Simulation summary

According to HSE06@PBE, SSe$_{7}$W$_{4}$ (P3m1) has a calculated lowest direct band-gap energy E$_{dir}$ of 1.629 eV.
At the DFT-PBEsol level, BaO$_{6}$PbZr$_{2}$ (Amm2) shows a calculated lowest direct band-gap energy E$_{dir}$ of 3.747 eV.
In experiments on unstrained MgO (Fm-3m), the band gap is 7.7 eV (approximate). According to DFT-PBEsol, wurtzite MgO (at the lattice parameters of ZnO) has a calculated lowest direct band-gap energy E$_{dir}$ of 3.575 eV.
At the DFT (LDA) level, C$_{2}$HfSi (R3m) ([11$\bar{2}$0]–[1$\bar{1}$00] shear strain: +1.12%) shows a calculated lowest direct band-gap energy E$_{dir}$ of 1.143 eV.